Computed values

Sr9Cd4Bi9 (space group Pbam) (-1% biaxial strain in the (010) plane) was studied in r²SCAN+D3(BJ), where its density of states within about 0.4 eV of the Fermi level equals 0.257 states/eV per atom, its energy relative to the unstrained cell equals 1.378 meV/atom and its mean in-plane stress, positive in tension equals -0.686 GPa.
Within optB86b-vdW, TiPd (space group P4/nmm) is found to have a density of states within about 0.2 eV of the Fermi level of 1.071 states/eV per atom and a mean Fermi velocity of 2.573 10⁵ m/s.